Calculated properties

crystal, space group, method, result
Ca2Ag4In5, No. 71, r²SCAN, maximum ρλ over the transport axes 19.1 ×10⁻¹⁶ Ω m²
Ti4FeSi, No. 124, r²SCAN, ⟨V_Bader⟩(Ti) 13.3 Å³; ⟨V_Bader⟩(Fe) 18.9 Å³; ⟨V_Bader⟩(Si) 20.4 Å³